First-principles data

crystal & symmetry & system & method & electron affinity [eV] & expt. \\
\hline
rock-salt PbSe & Fm-3m & (110) surface, 11.0 Å film & revTPSS & 4.3 & PbSe (Fm-3m): electron affinity 4.2 eV \\